Calculated properties

At the Boltzmann equation in r²SCAN+U level, Nd₃FeO₆ (#36) (remark: without scattering by spins) shows a ratio of the best direction's lattice thermal conductivity to the worst's at 600 K by the Boltzmann equation in r2SCAN+U of 1.44, a lattice thermal conductivity in its worst direction at 600 K by the Boltzmann equation in r2SCAN+U of 2.00 W/(m K) and a mean lattice thermal conductivity in r2SCAN+U at 600 K of 2.37 W/(m K). According to r2SCAN meta-GGA, Li₂AgAl₂ (#166) has a ratio of the second-greatest to the greatest of the three principal plasma energies of 1, a share of sunlight that a flat surface absorbs of 40 %, a transmittance of daylight through a film 10 nm thick of 18 %, a plasmonic quality −ε1/ε2 at 633 nm of 0.00, a reflectance at 633 nm of 55 % and a contrast of the reflectance between polarisations at 633 nm of 2 points.